Simulation summary

MnYbNaO3 in Cmcm, #63 by DFT-HSE06 → theoretical least direct gap 2.76 eV
OsRb3H7 in Fmm2, #42 by DFT-r2SCAN → electrons per atom (filled shells, Rb 4p) 6.0, band centre from the valence band top (filled shells, Rb 4p) -11.53 eV, electrons per atom (filled shells, Os 5d) 7.3, band centre from the valence band top (filled shells, Os 5d) -1.74 eV, electrons per atom (filled shells, H 1s) 1.3, band centre from the valence band top (filled shells, H 1s) -3.16 eV
SnRu2Sc in P4/mmm, #123 by DFT-r2SCAN → interband ε2 (3 eV) 16, interband ε2 (5 eV) 15
Cs3La2TbTe6 in C2/m by r2SCAN+rVV10 shifted to the HSE06 gap (remark: 4f levels left out) → theoretical onset above band gap 0.59 eV, onset of direct absorption at 10 per μm 2.80 eV, direct absorption at 589 nm 0.00 per μm, efficiency of an ideal solar cell 0.5 μm thick by direct absorption 6.9 %
Rb4ZnH6 in Cm by DFT-r2SCAN → electron density of states mass 3.7 m_e, effective density of conduction states at 300 K 1.8e+20 per cm³, distance to the next conduction band 0.40 eV, hole mass 4.2 m_e, hole density of states mass 5.9 m_e, effective density of valence states at 300 K 3.6e+20 per cm³
RbK2Au3P2 in R-3m by r2SCAN+rVV10 → volume 26.4 Å³/atom
La12Ga5Al in Immm by DFT-r2SCAN → states at the Fermi level per eV per atom of its element (La 5d) 0.89, states at the Fermi level per eV per atom of its element (La 4f) 0.085, states at the Fermi level per eV per atom of its element (Ga 4s) 0.017, states at the Fermi level per eV per atom of its element (Ga 4p) 0.44, states at the Fermi level per eV per atom of its element (Al 3p) 0.46
NbCoNaS3 in P2_1/m, #11 by DFT-r2SCAN → nearest neighbours (Co–S) 2.23 Å, nearest neighbours (Nb–S) 2.42 Å, nearest neighbours (Na–S) 2.82 Å
Ru6CaP4 in P-6m2, #187 by DFT-r2SCAN → resistivity times mean free path along worst axis 27.5 ×10⁻¹⁶ Ω m²
Cs2ZnRuC6N6 in Fm-3m, #225 by DFT-HSE06 → theoretical least direct gap 6.09 eV, theoretical band gap with spin-orbit coupling 5.74 eV
MnKP3O9 in R3, #146 by r2SCAN+U → energy above hull 0.0 meV/atom, density 2.50 g/cm³
Li2In2TeS3 in C2 by r2SCAN+rVV10 → electron mass (at 20° from a) 0.30 m_e, electron mass (along b) 0.31 m_e, electron mass (at 20° from the normal to the ab plane) 0.34 m_e